Cu2Ga2STe3 in Pc, P1 order with 42% unlike pairs by DFT-LDA (remark: doubtful: it includes the strain energy of another functional's geometry) → ΔE vs. C2 order 6.394 meV per atom